Computed values

## hydroxylated wurtzite ZnO(0001) (5.6 bridging OH/nm²), surface Zn atom (bonded to 3 O, and to N of the adsorbate; 1.0 Å below the adsorbate-free surface's top heavy atom) beside intact adsorbed HfCp(NMe2)3, coverage 0.92 per nm²
HSE06 ΔSCF on r2SCAN+rVV10 geometries results
remark: its lab check passed, but had no case like this; the slab has an unscreened polarization field; partly dissociated, with a bond stretched by over 18%; the slab's own field lowers the top's lines by roughly 0.2 eV against the substrate's; its calibration, in a metal, may not carry over; a bond of the surface opens; less sure, as electrons probably drifted into a level that the hole pulls down
Zn 2p3/2 core ionization energy (relative to the vacuum level of the surface with no adsorbate, calibrated using one experimental peak): 1024.17 eV